Q: What does r2SCAN+rVV10 give for the band of the O-H stretch of hydrogen-bonded OH bonded to Mo and Si (one mode per cell) at the reacting site before the step O-H* + O-MoCl4* → (O)2MoCl3* + HCl (earlier: MoCl5 binds at O-H and loses Cl as HCl) on OH-terminated amorphous SiO2 (4.1 OH nm⁻²) (1.5 nm² cell) (remark: one small patch, and a learned potential made the glass)?
A: The mean bond distance of the stretching bonds is 0.990 Å, the longitudinal interatomic force constant (Cartesian IFC) of the bond is 37.1 eV/Å² and the HB length (H...O) is 1.80 Å.

Q: What does r2SCAN+rVV10 give for the band of the O-H stretch of hydrogen-bonded OH bonded to two Hf (the higher in wavenumber of 2 such; one mode per cell) at the reacting site before the step (O)2HfCl2* + H2O → (O)2HfCl(OH)* + HCl (earlier: HfCl4 binds at O-H and loses Cl as HCl, then the grafted group loses Cl as HCl to another O-H) on hydroxylated (-111) surface of monoclinic HfO2 with 2.3 terminal OH/nm² and 2.3 bridging OH/nm² (1.3 nm² cell)?
A: The mean bond distance of the stretching bonds is 0.980 Å, the longitudinal interatomic force constant (Cartesian IFC) of the bond is 41.6 eV/Å² and the HB length (H...O) is 2.06 Å.